DFT results

compound	symmetry	system	theory	remark	highest zone-center phonon frequency [cm⁻¹]
SrRh2SiGe	I4mm	-	hybrid DFT (HSE06)	without LO-TO splitting	352
KF5	No. 141	-	PET-MAD-S 1.6 (machine-learned potential)	doubtful: it relaxed to a cell whose proportions differ from the given one's by over 8%; without LO-TO splitting	634
Ge7Si	No. 115	+1% [100] uniaxial strain	Tersoff (force field)	without LO-TO splitting	430
Zn4SnTe5	No. 44	-	PET-OMat-S (machine-learned potential)	without LO-TO splitting	176